Calculated properties

- Ti₅Pd₉P₇ (titanium palladium phosphide) (No. 38): r2SCAN average QTAIM charge of Ti 1.53 e, average QTAIM charge of Pd -0.25 e, average QTAIM charge of P -0.77 e
- Bi₅Zr₂O₁₂ (bismuth zirconium oxide) (No. 12): r2SCAN average QTAIM charge of Bi 1.99 e, average QTAIM charge of Zr 2.63 e, average QTAIM charge of O -1.27 e
- Am-Pd-Au compound Am₄Pd₃Au (No. 25): r2SCAN average QTAIM charge of Am 1.11 e, average QTAIM charge of Pd -1.09 e, average QTAIM charge of Au -1.17 e
- Dy-Ru-Al compound Dy₃Ru₄Al₁₂ (No. 194): r2SCAN average QTAIM charge of Dy 1.40 e, average QTAIM charge of Ru -4.53 e, average QTAIM charge of Al 1.16 e